DFT results

Os₂LiK₂O₆ (R-3, #148), -2.4% uniaxial deformation along [0001], cell otherwise fixed | DFT-PBE | total magnetic moment per atom 0.09 Bohr magnetons per atom